DFT results

| formula | space group | method | remark | formation energy [eV per atom] | measured |
|---|---|---|---|---|---|
| V4O2H7F | P1 | DFT (PBEsol) | - | -0.62 | - |
| Ta3W2Mo | P3m1 | hybrid DFT (HSE06) | doubtful: it includes the strain energy of another functional's geometry | -0.07 | - |
| La4HfTi2O12 | R-3 | DFT (PBEsol) | - | -3.52 | - |
| Sc5ZrRh6 | Cmmm | DFT (r2SCAN) | - | -1.05 | - |
| YZrHCl | R3m | WC | doubtful: it includes the strain energy of another functional's geometry | -0.78 | - |
| K2PtBr4 | P4/mmm | DFT (PBEsol) | - | -1.23 | formation enthalpy = -923.4 kJ/mol, or -1.367 eV/atom |
| Hf2Cu2Ga | P4/mbm | hybrid DFT (HSE06) | doubtful: it includes the strain energy of another functional's geometry | -0.27 | - |
| Sc2Zr2SeS5 | Pm | hybrid DFT (HSE06) | - | -1.87 | - |